Simulation summary

hydroxylated (-111) surface of monoclinic HfO2 (2.3 terminal OH/nm², 2.3 bridging OH/nm², 2.3 H2O/nm²), surface O atom (bonded to 3 Hf, and to Mg of the adsorbate; 1.8 Å below the adsorbate-free surface's top heavy atom) beside the adsorbed product of the step O-H* + MgCp2 → O-Mg(C5H5)* + CpH, adsorption density 0.76 nm⁻² | r2SCAN+rVV10 (remark: the product may have lower forms) | shortest bond length O-Hf: 2.11 Å | longest bond length O-Hf: 2.28 Å | bond length O-Mg (to the adsorbate): 2.17 Å